rock-salt SnSb (space group Fm-3m) by isotropic Eliashberg theory in PBEsol → isotropic Migdal–Eliashberg critical temperature 1.6 K [lab value: SnSb (phase not stated): superconducting temperature 2.37 K]